Calculated properties

the gas-phase oxidative addition Rh(C2H4)2(acac) + HI → RhH(C2H4)2(acac)I, acac: acetylacetonate | ωB97X-D3(BJ) (remark: a species has a lower, rearranged form) | I-H distance (broken bond, in the product) 2.81 Å | I-H Mayer bond order (broken bond, in the product) 0.02 | Rh-I distance (new bond in the product) 2.60 Å | Rh-I Mayer bond order (new bond in the product) 0.98 | Rh-H distance (new bond in the product) 1.50 Å | Rh-H Mayer bond order (new bond in the product) 0.86